Calculated properties

| compound | symmetry | case | measured | theory | result |
|---|---|---|---|---|---|
| RbFeSe2 | C2/c | - | - | rMGGAC | magnetic moment 0.0 μB/atom |
| HfSiO4 | I41/amd | - | HfSiO4 (amorphous): band gap 6.0 eV | hybrid DFT (HSE06) | calculated band gap 7.2 eV |
| C8H9NSe | P-1 | at 1 GPa | - | r2SCAN+D3(BJ) | volume 9 Å³/atom |
| Ca2NiO3Br | P4/nmm | - | - | MN15-L | density of states within about 0.4 eV of the Fermi level 0.260 states/eV per atom; spin polarisation near the Fermi level 22.80 %; largest spin moment on one atom 0.850 μB |
| rhombohedral Sc$_2$Fe$_{17}$ | R$\bar{3}$m, no. 166 | - | - | DFT (r2SCAN) | density of states within about 0.4 eV of the Fermi level 0.605 states/eV per atom; spin polarisation near the Fermi level -28.85 %; largest spin moment on one atom 2.709 μB |
| monoclinic IrAuS$_4$ | P2/m, no. 10 | +0.75% biaxial strain in the (001) plane | - | DFT-PBEsol | electron effective mass 0.41 m_e |
| monoclinic Re$_2$MoTe$_6$ | C2/m, no. 12 | - | - | r2SCAN+rVV10 | volume 25 Å³/atom |
| orthorhombic Al$_4$CO$_4$ | Cmc2$_1$, no. 36 | +2% biaxial strain in the (001) plane | - | hybrid DFT (HSE06) | calculated smallest direct gap 5.112 eV; mean in-plane stress, positive in tension 5.047 GPa |